Simulation summary

AlInBPAs$_2$ [C222$_1$, #20] / PBE+D3 (remark: doubtful: it includes the strain energy of another functional's geometry) / E$_{mix}$ (ref. In$_2$BPAs$_2$ and Al$_2$BPAs$_2$, both I$\bar{4}$m2): 3.488 meV per atom